Calculated properties

| crystal | system | theory | CBM depth below vacuum [eV] |
|---|---|---|---|
| YHSe2 | neutral vacant selenium site (4-fold site) in a sheet, 32-atom cell | HSEsol | 4.03 |